Calculated properties

Task: estimate the r²SCAN result for CoTe₂ (No. 205).
Answer: magnetisation 0.18 T and spin polarisation at Fermi level 86 %

Q: What does r²SCAN give for Fe3Co2Rh2 (R-3m)?
A: The magnetisation is 2.02 T and the spin polarisation at Fermi level is -51 %.

Task: estimate the r²SCAN result for Pd (No. 166).
Answer: magnetisation 0.33 T and spin polarisation at Fermi level -81 %

Q: What does r2SCAN+rVV10 give for FrEuPS₄ (No. 11)?
A: The magnetisation is 0.42 T.

Q: What does r2SCAN+U give for CuMg₃₀FeO₃₂ (No. 123)?
A: The magnetisation is 0.098 T.

Task: estimate the r²SCAN result for LiMgZnF6 (P42nm).
Answer: magnetisation 0.12 T and spin polarisation at Fermi level -100 %

Q: What does r2SCAN+U+rVV10 give for Rb₃V₂Br₉ (No. 194)?
A: The magnetisation is 0.11 T.

Task: estimate the r²SCAN result for W₃MoMn₈ (No. 156).
Answer: magnetisation 0.043 T and spin polarisation at Fermi level 7 %

Q: What does r2SCAN+U+rVV10 give for KScCrBr₆ (No. 15)?
A: The magnetisation is 0.16 T.

Q: What does r2SCAN+U give for Co₃F₈·2H₂O (No. 2)?
A: The magnetisation is 0.20 T.

Task: estimate the r²SCAN result for CrFe6Ge (Pm-3).
Answer: magnetisation 1.51 T and spin polarisation at Fermi level -30 %

Task: estimate the r2SCAN+U result for TlNiPtO4 (Imma).
Answer: magnetisation 0.19 T and spin polarisation at Fermi level -6 %

Q: What does r²SCAN give for HfNb₂Fe (No. 63)?
A: The magnetisation is 0.093 T and the spin polarisation at Fermi level is 17 %.

Task: estimate the r²SCAN result for MnPt5Ge (P4/mmm).
Answer: magnetisation 0.46 T and spin polarisation at Fermi level 12 %

Q: What does r²SCAN give for YAcPuO₆ (No. 163)?
A: The magnetisation is 0.16 T.

Task: estimate the r2SCAN+U result for Cr4O3F9 (P1).
Answer: magnetisation 0.58 T

Q: What does r²SCAN give for NaPu₃S₄ (No. 65)?
A: The magnetisation is 1.07 T and the spin polarisation at Fermi level is 93 %.

Q: What does r²SCAN give for Rb₂KCdF₆ (No. 14)?
A: The magnetisation is 0.061 T and the spin polarisation at Fermi level is -100 %.

Task: estimate the r²SCAN result for Ag₂(BF₄)F₂ (No. 26).
Answer: magnetisation 0.088 T and spin polarisation at Fermi level -100 %

Task: estimate the r²SCAN result for Na₂NiIO₆ (No. 12).
Answer: magnetisation 0.32 T and spin polarisation at Fermi level -100 %

Task: estimate the r²SCAN result for Y₂Ni₁₆Zn (No. 160).
Answer: magnetisation 0.36 T and spin polarisation at Fermi level -70 %

Task: estimate the r2SCAN+U result for Cu₃Co₉O₁₆ (No. 160).
Answer: magnetisation 0.26 T and spin polarisation at Fermi level 100 %

Task: estimate the r2SCAN+rVV10 result for Cs₂NaEuCl₆ double perovskite.
Answer: magnetisation 0.23 T

Q: What does r2SCAN+U give for Mn₃O₅F (No. 31)?
A: The magnetisation is 1.32 T and the spin polarisation at Fermi level is 100 %.